Simulation summary

CaYPd in C2/m / r2SCAN / enthalpy of formation -0.5 eV atom⁻¹
C6H4N2O7 in #4 / r2SCAN+rVV10 / enthalpy of formation -0.4 eV atom⁻¹
RbTiNbO5 in #62 / r2SCAN / enthalpy of formation -3.0 eV atom⁻¹
Mn2(HPO3)F2 in Pnma / r2SCAN+U / enthalpy of formation -2.3 eV atom⁻¹
C32H32N2O4Zn in C2 / r2SCAN+rVV10 / enthalpy of formation -0.1 eV atom⁻¹
MgVN2 in #13 / r2SCAN / enthalpy of formation -1.2 eV atom⁻¹
Rb3Ce2ScTe6 in C2/m / r2SCAN+rVV10 / enthalpy of formation -1.6 eV atom⁻¹
C16H12ClFN2 in #2 / r2SCAN+rVV10 / enthalpy of formation -0.1 eV atom⁻¹